Simulation summary

Q: What does transition-state theory on r²SCAN+rVV10 give for bis(tert-butylimido)bis(dimethylamido)molybdenum adsorbed on amorphous HfO2 with 6.7 OH/nm² (surface cell area 2.39 nm²) (remark: not checked against measurements; one patch of a glass that a learned potential made)?
A: The Arrhenius E_des for intact molecular desorption at 250 °C is 1.57 eV, the log10(ν_des / s⁻¹) for desorption of the intact molecule at 250 °C is 23.5, the base-10 logarithm of the rate constant for desorption of the intact molecule in s⁻¹ at 150 °C is 4.8, the base-10 logarithm of the rate constant for desorption of the intact molecule in s⁻¹ at 250 °C is 8.4, the base-10 logarithm of the rate constant for desorption of the intact molecule in s⁻¹ at 350 °C is 10.8 and the base-10 logarithm of the rate constant for desorption of the intact molecule in s⁻¹ at 450 °C is 12.5.

Task: estimate the r²SCAN+rVV10 result for the reaction Mo(cht)(CO)3 → Mo(cht)(CO)2* + CO* (Mo(cht)(CO)3 = tricarbonyl(cycloheptatriene)molybdenum) at a full inhibitor layer of pyridine (bound by pyridine → C5H4N* + ½ H2; 4.5 per nm²) on bare TiN(100) slab (surface cell area 1.78 nm²) (remark: not checked against measurements; from a constrained structure, not a true saddle).
Answer: ETS relative to the separated reactants 6.03 eV and ΔETS = ETS(with inhibitor) − ETS(without inhibitor), best site on each surface 7.08 eV